Simulation summary

Mn3Pt in P63/mmc
functional: r²SCAN
net spin moment: 0.92 μ_B/atom

LaNiGe2 in Cmcm
functional: r²SCAN
ρ: 7.36 g/cm3
signed distance to the hull of all other phases (positive above): -47 meV atom⁻¹
atomization energy per atom: 4.90 eV/atom
total density of states (TDOS) at EF: 0.45 per eV per atom

TlBiPo2 in R-3m
functional: r2SCAN+rVV10
ρ: 9.43 g/cm3
signed distance to the hull of all other phases (positive above): -11 meV atom⁻¹
atomization energy per atom: 2.67 eV/atom

AgAu2I3 in Cmc21
functional: HSE06
calculated bandgap: 2.49 eV